crystal; space group; case; functional; remark; result
lanthanum aluminum bromide La4Al5Br2; Cmmm, No. 65; r2SCAN structure, axes c < a < b; r²SCAN + SOC + Boltzmann transport with a constant relaxation time; "the same calculation in r2SCAN missed its lab check on Hall coefficients for a constant mean free path; so anisotropic that a polycrystal's value can lie far from the mean"; "weak-field ordinary Hall coefficient at 295 K with the magnetic field along the a axis -14.2 ×10⁻¹⁰ m³/C; low-field Hall coefficient R0 for H ∥ b at T = 295 K -14.4 ×10⁻¹⁰ m³/C; ordinary Hall coefficient R0 in the low-field limit (T = 295 K, H ∥ c, negative for electrons) -8.08 ×10⁻¹⁰ m³/C; low-field ordinary Hall constant at 295 K, averaged over field directions (positive if hole-like) -12.2 ×10⁻¹⁰ m³/C"
Li substituted at the Ta position in non-crystalline TaN; -; mean over sites; RPBE on r²SCAN geometries; "not checked against measurements; a learned potential made the glass"; E_f of the substitutional defect relative to bulk Li and bulk Ta -0.03 eV